Computed values

crystal, symmetry, case, functional, remark, result
Ca5Sr3N4F4, "Cm, No. 8", -, SOGGA11, doubtful, hole eff. mass (directional harmonic avg.) 2.604 m₀
GaAuNi2, "Fm-3m, No. 225", -, r2SCAN meta-GGA, -, minimum optical phonon frequency ω_min at the Γ point (imaginary modes negative) 148.5 1/cm
Ga2ScN3, "Imm2, No. 44", -, PET-OMAD-S (machine-learned potential), -, polycrystalline shear modulus in the Voigt-Reuss-Hill approximation 63.42 GPa; E_VRH 168.5 GPa; ν (Hill average) 0.329; longitudinal sound velocity vl (polycrystalline) 6.981 km/s; transverse acoustic velocity vT in polycrystalline form 3.526 km/s; Debye temperature (elastic) 510.1 K
wurtsalt ZnZrN2, P3m1, -, DFT-LDA, -, mean atomic volume 11.6 Å3/atom
Tl3NbO4, Imm2, at 4 GPa, DFT (PBEsol), -, mean atomic volume 18.5 Å3/atom
TiAg3F7, "R3m, No. 160", +1% uniaxial strain along [11-20], r2SCAN meta-GGA, -, mean atomic volume 13.3 Å3/atom
La2InGe3Al4, Amm2, -, HSE06 hybrid DFT, -, heat of formation -0.40 eV per atom
Ga2MgS2Te2, "C2, No. 5", -, HSE06 hybrid DFT, -, incompressibility 35 GPa
HfInSe2, R-3m, -, r2SCAN+SOC, doubtful: it includes the strain energy of another functional's geometry, heat of formation -1.08 eV per atom
Sn2CdPb3Se6, "Amm2, No. 38", -, rev-vdW-DF2, doubtful: it includes the strain energy of another functional's geometry, heat of formation -0.51 eV per atom
GaBNAs, "P-6m2, No. 187", -, SevenNet-0+D3(BJ) (machine-learned potential), doubtful: it relaxed to a cell whose proportions differ from the given one's by over 8%, minimum optical phonon frequency ω_min at the Γ point (imaginary modes negative) -231.8 1/cm
Cd2Mg2STe3, "Cm, No. 8", -, r2SCAN meta-GGA, -, mean atomic volume 31.6 Å3/atom
sodium gallate, "I-42d, No. 122", -1% biaxial strain in the (100) plane, mTASK, -, computed minimum vertical band gap 5.325 eV
Mg2STe, I-42d, at 2 GPa, GW (G0W0@PBEsol), -, computed minimum vertical band gap 3.926 eV
ScY3O, "Pm-3m, No. 221", -, MACE-MPA-0 (machine-learned potential), -, incompressibility 68 GPa
zirconium germanate, "Cmmm, No. 65", at 6 GPa, HSE06 hybrid DFT, -, d_max from Ge to its first coordination shell 1.941 angstrom; ΔV/V0 -2.422 %